Calculated properties

Crystal & Symmetry & System & Method & Remark & Result \\
\hline
Tl2PbHfS4 & C2/c & neutral Tl vacancy, 32-atom cell, from the pure elements & DFT-HSE06 & doubtful: it includes the strain energy of another functional's geometry & formation energy E_f 1.53 eV \\
HfSi2 & C2/c & Be substituting for Si (next to 4 Hf and 4 Si), 1 in 20 & LAK & - & density of states within about 0.4 eV of the Fermi energy 0.183 states/eV per atom \\
PbCdSn2Te3Se & Pmmm & - & DFT-HSE06 & doubtful: it includes the strain energy of another functional's geometry & ΔH_mix relative to PbCdSn2Se4 (Pmmm) and PbCdSn2Te4 (Pmmm) 12.90 meV/atom \\
TaSn & P213 & (001) surface, 13.5 Å film & DFT-HSE06 & - & density of states within about 0.2 eV of the Fermi energy 0.349 states/eV per atom \\
BaRhPdSb2 & P4/nmm & - & PET-MAD-S 1.6 (machine-learned potential) & - & formation energy per atom -0.86 eV atom⁻¹ \\
ordered Rb0.2K0.8F & C2/m & (010)-oriented surface, slab thickness = 7.6 Å & r²SCAN+D4 & - & theoretical E_g (direct) 5.452 eV \\
Hf5RhSb2 & I4/mcm & (100)-oriented surface, slab thickness = 10.9 Å & MACE-MPA-0 (machine-learned potential) & - & specific surface energy 1.16 J/m^2 \\
ReTe2 & - & two-dimensional structure & DFT-r2SCAN & - & valence band maximum below the vacuum level 4.80 eV \\
Cd2HgS2Te & Imm2 & (100)-oriented surface, slab thickness = 12.9 Å & HISS & - & CBM depth below vacuum 4.09 eV \\
ordered TiV2Mo0.5W0.5Si2 & Cm & - & r²SCAN+SOC & doubtful: it includes the strain energy of another functional's geometry & formation energy per atom -0.25 eV atom⁻¹ \\
YZr3Al8 & R3m & neutral Zr vacancy (next to 12 Al, 3 Y and 1 Zr), 36-atom cell & SG4 & - & density of states within about 0.4 eV of the Fermi energy 0.355 states/eV per atom \\
RhAu3Cu4 & C2/m & - & DFT-PBEsol & doubtful: it relaxed to a cell whose proportions differ from the given one's by over 8% & density of states within about 0.2 eV of the Fermi energy 0.327 states/eV per atom; polycrystalline shear modulus in the Voigt-Reuss-Hill approximation 52.69 GPa; Young's modulus (Voigt–Reuss–Hill average) 144.3 GPa; C11 256.8 GPa; C12 131.6 GPa; C13 172.5 GPa \\
Y3PdZn3Ge2 & P31m & neutral Zn on the Ge site (ZnGe), 54-atom host supercell & DFT-PBEsol & - & density of states within about 0.4 eV of the Fermi energy 0.448 states/eV per atom \\
GeSiC & I-4m2 & As-for-Si substitution (AsSi), site fraction 1/10 & DFT-PBEsol & - & substitutional energy 1.15 eV \\
ordered Mg0.1Zn0.3Cd0.6S0.2Te0.8 & P1 & - & DFT-r2SCAN & - & formation energy per atom -0.66 eV atom⁻¹ \\
La2Ir3CuAl4 & C222 & neutral Cu on the Al site (CuAl) (site 1 of 3), 30-atom host supercell & DFT-r2SCAN & - & density of states within about 0.4 eV of the Fermi energy 0.595 states/eV per atom \\
Mg2BN2Br & - & film, in (010) orientation,, approx. thickness 10 Å, Al instead of the outermost B & DFT-HSE06 & - & valence band maximum below the vacuum level 5.71 eV \\
Sr2PtZn & Amm2 & - & DFT-HSE06 & - & density of states within about 0.2 eV of the Fermi energy 0.429 states/eV per atom; Fermi velocity averaged over the Fermi surface 6.263 10⁵ m/s \\
CuMoO4-III & - & Cl-for-O substitution (ClO) (next to 1 Cu and 2 Mo), 12.5% Cl doping & DFT-HSE06 & not the ground state & theoretical energy separation between the highest filled and lowest empty states 0.972 eV; total magnetization of the cell 1 Bohr magnetons; maximum site-projected spin moment 0.742 Bohr magnetons \\
Pd6CuZn2 & Fmmm & (100)-oriented surface, slab thickness = 8.0 Å & HSEsol & - & E_vac − E_F 4.99 eV \\
Fe2Pd6Ag & - & (001) film, about 8 Å thick (on the ordered crystal's own axes), with Ni for the outermost Fe & DFT-r2SCAN & - & E_vac − E_F 4.62 eV \\
Cs2PaF7 & C2/c & (001)-oriented surface, slab thickness = 3.5 Å & HISS & - & valence band maximum below the vacuum level 9.88 eV \\
In5AlSb6 & P3m1 & - & DFT-r2SCAN & - & lattice parameter a 4.588 Å; unit-cell edge length c 22.49 Å \\
CaRhAsF & P4/nmm & (101)-oriented surface, slab thickness = 10.8 Å & DFT-PBEsol & - & specific surface energy 0.84 J/m^2 \\